{"compound": "Cu4Co3RhO8", "space_group": "R-3m", "method": "r2SCAN+U", "shear modulus [GPa]": 66, "Young's modulus [GPa]": 178}
{"compound": "CoRu2B", "space_group": "Pnma", "system": "(100) surface", "method": "r²SCAN", "work function [eV]": 4.75}
{"compound": "rock salt lead telluride", "method": "HSE06", "theoretical band gap [eV]": 1.16, "observed": "band gap = 0.3 eV (rock-salt)"}
{"compound": "InGeAsS", "space_group": "P3m1", "method": "r2SCAN+rVV10", "formation energy [eV per atom]": -0.34}
{"compound": "Si11As4", "space_group": "F-43m", "method": "r2SCANh", "theoretical band gap [eV]": 1.15}
{"compound": "OsIr3Al4", "space_group": "Im-3m", "system": "spin-orbit: if heavy", "method": "derived from the Boltzmann equation for a metal (on r2SCAN's electron-phonon coupling, with PBEsol's spin-orbit correction)", "thermal conductivity of the electrons at 300 K [W/(m K)]": 312}
{"compound": "Na2Zn17", "space_group": "R-3m", "system": "wavelength: 633, thickness: 10", "method": "PBEsol", "least plasma energy over polarisations [eV]": 5.21, "ratio of the second-greatest to the greatest of the three principal plasma energies": 1, "reflectance at 633 nm [%]": 80, "plasmonic quality −ε1/ε2 at 633 nm": 1.14, "lightness L*": 91, "redness a*": 0.00}
{"compound": "bismuth antimonide", "space_group": "Pmma", "method": "G₀W₀@r2SCAN", "lifetime of electrons at 2 eV by G0W0 [fs]": 13.9, "inelastic mean free path of electrons at 2 eV by G0W0 [nm]": 18.2, "inelastic mean free path of electrons at 5 eV by G0W0 [nm]": 2.1, "lifetime of holes at 2 eV by G0W0 [fs]": 14.5, "inelastic mean free path of holes at 2 eV by G0W0 [nm]": 13.9}